Calculated properties

Compound; Case; Theory; Remark; (0/-1) charge transition level above the Ge VBM [eV]
a Ge dangling bond (backed by three O) near the interface of GeO2 on Ge(110); 2.0 Å into the amorphous GeO2 from interface 2; DFT-HSE06; "one site in one model; this method missed its lab check"; 0.58